monoclinic B7Se2 in C2/m, #12 / r2SCAN+rVV10 / energy of formation -0.1 eV/atom
K2Mn3S4 in C2/m / DFT (r2SCAN) / volume 23 Å³/atom
tetragonal Bi2HgPtNa2 in I-42d, #122 / DFT (r2SCAN) / shear modulus 16 GPa / Young's modulus 43 GPa
monoclinic SnNa2Se3 in C2/m, #12 / DFT (r2SCAN) / density 4.53 g/cm³ / energy above competing phases -13 meV/atom / cohesive energy 3.11 eV/atom; vs experiment: SnNa2Se3 (orthorhombic): density = 3.86 g/cm³ (single crystal, calculated from X-ray cell)
orthorhombic Si4As2S11 in Amm2, #38 / DFT (r2SCAN) / volume 30 Å³/atom
orthorhombic LuOCl in Pmmn, #59 / r2SCAN+rVV10 / volume 20 Å³/atom
monoclinic Ag2Tl2TeS in P21/m, #11 / r2SCAN+rVV10 / shear modulus 8 GPa / Young's modulus 22 GPa
tetragonal PdCs2F4 in I4/mmm, #139 / DFT (r2SCAN) / net moment 0.0 μB/atom